Computed values

Calculations on OsPbO₃ (space group #227) with r2SCAN meta-GGA yield a nearest neighbours (Os–O) of 1.96 Å and a nearest neighbours (Pb–O) of 2.61 Å. Calculations on TaFeNiRu (space group Pmmm) with r2SCAN meta-GGA yield a magnetic moment of 0.66 μB/atom. With r2SCAN+rVV10, we obtain for PbAgLi₂Cl₆ (space group #15) an electrons per atom (filled shells, Ag 4d) of 9.5, a band centre from the valence band top (filled shells, Ag 4d) of -3.18 eV, an electrons per atom (filled shells, Pb 6s) of 2.0, a band centre from the valence band top (filled shells, Pb 6s) of -6.03 eV, an electrons per atom (filled shells, Pb 6p) of 1.2 and an electrons per atom (filled shells, Cl 3p) of 5.6. With r2SCAN meta-GGA, we obtain for Ti₅Si₂Te (space group #140) a resistivity times mean free path along worst axis of 22.1 ×10⁻¹⁶ Ω m².